Simulation summary

The vacancy–P complex (VSi–PSi) in 4H-SiC (at the h site of Si and the k site of Si, spin moment 2 μB in charge state -1 and 1 μB in charge state -2) was studied in r2SCAN (remark: the carrier moves to other atoms on the way, and a lower barrier may exist; such barriers missed their lab check, and real ones can be far lower), where its classical electron capture barrier at charge -1 from the configuration coordinate diagram equals 0.26 eV and its electron capture barrier from Marcus theory (initial charge state -1) equals 0.12 eV.
silicon nitride Si-N scission by HF2⁻ with NH4⁺ (aqueous, cluster model Si(OH)F2-NHSiH3) (1 M pre-complexed etchant, +3 explicit H2O, associative route) was studied in ωB97M-V/C-PCM//B3LYP-D4 (remark: this method missed its lab check; ωB97M-V's Si-N barriers are far below those from measured etch rates), where its largest free energy barrier at 25 °C measured from the reactants or any preceding minimum equals 30.6 kJ/mol and its log10 of the per-bond transition state theory rate in s⁻¹ at 25 °C with 1 M preformed etchant complex equals 7.4.
Within binary-encounter-Bethe (BEB) theory on G0W0 levels//ωB97X-D3(BJ), gaseous RhCp(PF3) (name: (cyclopentadienyl)(trifluorophosphine)rhodium) (remark: not checked against measurements; a ground state's spin is unsure) is found to have a total electron-impact ionization cross section at 50 eV of 23.2 Å², a total electron-impact ionization cross section at 70 eV of 24.9 Å², a total electron-impact ionization cross section at 100 eV of 24.8 Å², a total electron-impact ionization cross section at 200 eV of 20.5 Å², a total electron-impact ionization cross section at 500 eV of 12.5 Å² and a total electron-impact ionization cross section at 1000 eV of 7.68 Å².
substitutional indium on an nickel site in a-Ni55W45 (site average) was studied in r2SCAN (remark: not checked against measurements; a learned potential made the glass; only 1 site gave a value; sites were chosen for an easy hop of the host's atom), where its energy gained on bringing a Ni vacancy from far away to a neighbouring site equals -0.43 eV.